Calculated properties

[r²SCAN] Pd2PtAu in R-3m, No. 166: elastic modulus c11 = 271 GPa, elastic modulus c12 = 151 GPa, elastic modulus c13 = 152 GPa, elastic modulus c33 = 281 GPa, elastic modulus c44 = 42.0 GPa, elastic modulus c14 = 18.3 GPa
[r²SCAN] Sc6Mg23 in Fm-3m, No. 225: elastic modulus c11 = 62.4 GPa, elastic modulus c12 = 34.4 GPa, elastic modulus c44 = 32.8 GPa
[r²SCAN] Gd8Rh5C12 in C2/m, No. 12: elastic modulus c11 = 230 GPa, elastic modulus c12 = 58.4 GPa, elastic modulus c13 = 103 GPa, elastic modulus c22 = 175 GPa, elastic modulus c23 = 63.1 GPa, elastic modulus c33 = 193 GPa
[r²SCAN] Mg3AgBi in P21/m, No. 11: elastic modulus c44 = 21.1 GPa, elastic modulus c55 = 11.9 GPa, elastic modulus c66 = 13.8 GPa, elastic modulus c15 = -0.2 GPa, elastic modulus c25 = -1.1 GPa, elastic modulus c35 = 5.5 GPa
[r2SCAN+U] Cr3Sb(PO4)4 in Pm: elastic modulus c11 = 136 GPa, elastic modulus c12 = 43.9 GPa, elastic modulus c13 = 40.3 GPa, elastic modulus c22 = 137 GPa, elastic modulus c23 = 34.5 GPa, elastic modulus c33 = 108 GPa
[r²SCAN] RbY(SeO3)Cl2 in P-1, No. 2: elastic modulus c11 = 95.3 GPa, elastic modulus c12 = 23.4 GPa, elastic modulus c13 = 10.3 GPa, elastic modulus c22 = 99.0 GPa, elastic modulus c23 = 7.4 GPa, elastic modulus c33 = 29.5 GPa
[r2SCAN+U] cobalt pyrovanadate in P21/c, No. 14: elastic modulus c44 = 59.9 GPa, elastic modulus c55 = 44.9 GPa, elastic modulus c66 = 51.9 GPa, elastic modulus c15 = 13.6 GPa, elastic modulus c25 = 7.0 GPa, elastic modulus c35 = 12.7 GPa
[r²SCAN] InAl2N3 in Cc: elastic modulus c46 = -43.0 GPa
[r²SCAN] Ir3Ge in I4/mcm, No. 140: elastic modulus c11 = 464 GPa, elastic modulus c12 = 210 GPa, elastic modulus c13 = 222 GPa, elastic modulus c33 = 493 GPa, elastic modulus c44 = 105 GPa, elastic modulus c66 = 132 GPa
[r2SCAN+rVV10] C4H12BrP in P63mc, No. 186: elastic modulus c11 = 12.0 GPa, elastic modulus c12 = 8.0 GPa, elastic modulus c13 = 4.8 GPa, elastic modulus c33 = 11.5 GPa, elastic modulus c44 = 0.5 GPa
[r²SCAN] CuZn4Al in Fmmm: elastic modulus c11 = 114 GPa, elastic modulus c12 = 83.4 GPa, elastic modulus c13 = 56.2 GPa, elastic modulus c22 = 120 GPa, elastic modulus c23 = 52.0 GPa, elastic modulus c33 = 212 GPa
[r²SCAN] La3Pd8Ag in R3m: elastic modulus c11 = 163 GPa, elastic modulus c12 = 93.4 GPa, elastic modulus c13 = 74.4 GPa, elastic modulus c33 = 174 GPa, elastic modulus c44 = 27.0 GPa, elastic modulus c14 = -7.1 GPa
[r2SCAN+rVV10] CsNd2CuSe4 in Cmcm, No. 63: elastic modulus c11 = 91.6 GPa, elastic modulus c12 = 34.5 GPa, elastic modulus c13 = 23.2 GPa, elastic modulus c22 = 71.4 GPa, elastic modulus c23 = 37.0 GPa, elastic modulus c33 = 84.0 GPa
[r2SCAN+rVV10] vendidaite (Al2(SO4)(OH)3Cl·6H2O): elastic modulus c11 = 91.6 GPa, elastic modulus c12 = 28.2 GPa, elastic modulus c13 = 29.3 GPa, elastic modulus c22 = 70.2 GPa, elastic modulus c23 = 38.9 GPa, elastic modulus c33 = 80.4 GPa
[r2SCAN+U] Bi2MnF12 in P1, No. 1: elastic modulus c44 = 15.0 GPa, elastic modulus c55 = 53.5 GPa, elastic modulus c66 = 14.6 GPa, elastic modulus c14 = 2.7 GPa, elastic modulus c15 = -6.0 GPa, elastic modulus c16 = -4.0 GPa
[r²SCAN] Ti8CN2 in C2/m, No. 12: elastic modulus c44 = 98.2 GPa, elastic modulus c55 = 108 GPa, elastic modulus c66 = 71.0 GPa, elastic modulus c15 = -13.9 GPa, elastic modulus c25 = 8.9 GPa, elastic modulus c35 = -2.8 GPa